1. tetragonal K2TlPO4 (No. 121): AM05 CBM effective mass 0.99 m₀
2. monoclinic ordered WSe0.5S0.5Te (No. 6): optB88-vdW CBM effective mass 0.75 m₀
3. tetragonal CaCu2SiSe4 (No. 121): r2SCAN+D3(BJ)-ATM CBM effective mass 0.18 m₀
4. cubic ordered RbMg0.5Cd0.5F3 (No. 225): optB88-vdW CBM effective mass 0.53 m₀
5. orthorhombic ordered Sc0.8In0.2N (No. 71): DFT-PBEsol CBM effective mass 0.29 m₀
6. orthorhombic ScGeNO2 (No. 74): DFT-HSE06 CBM effective mass 0.89 m₀
7. triclinic Au2InScSe3S (No. 1): r2SCAN-L CBM effective mass 0.57 m₀
8. hexagonal Lu2CN2O2 (No. 194): DFT-PBEsol CBM effective mass 0.62 m₀
9. trigonal CaAgCl3 (No. 162): DFT-PBEsol CBM effective mass 0.55 m₀
10. monoclinic CdZn5SSe5 (No. 6): DFT-PBEsol CBM effective mass 0.10 m₀
11. orthorhombic ordered Ga0.5Al0.5P0.25Sb0.75 (No. 42): MS1 CBM effective mass 0.14 m₀
12. monoclinic Cu3ScAl2O6 (No. 12): DFT-PBEsol CBM effective mass 0.67 m₀
13. trigonal Mg5ZnSe2Te4 (No. 156): SCAN+rVV10 CBM effective mass 0.17 m₀
14. monoclinic ordered ZnSe0.75Te0.25 (No. 8): EV93 CBM effective mass 0.15 m₀
15. orthorhombic ordered Cd0.4Mg0.6S0.6Se0.4 (No. 44): DFT-HSE06 CBM effective mass 0.21 m₀
16. rhombohedral ordered Sr0.5Ca0.5S (No. 166): DFT-r2SCAN CBM effective mass 0.42 m₀
17. Zr2SnGeO8 (Cmmm): DFT-r2SCAN CBM effective mass 0.40 m₀
18. rhombohedral Mg4S5O3 (No. 146): DFT-r2SCAN (remark: doubtful) CBM effective mass 1.77 m₀
19. trigonal MgZn2SeTe2 (No. 156): DFT (LDA) CBM effective mass 0.10 m₀
20. rhombohedral NaIBr2 (No. 166): DFT-r2SCAN CBM effective mass 0.44 m₀
21. monoclinic AlClBrI (No. 11): r2SCAN+D3(BJ) CBM effective mass 0.50 m₀
22. ZnNi2V2O8 (Cmce): DFT-r2SCAN (remark: doubtful) CBM effective mass 4.86 m₀
23. tetragonal KMg4SbBi2 (No. 123): DFT-PBEsol (remark: doubtful) CBM effective mass 0.11 m₀
24. tetragonal AgCuCdGeS4 (No. 82): DFT-r2SCAN CBM effective mass 0.14 m₀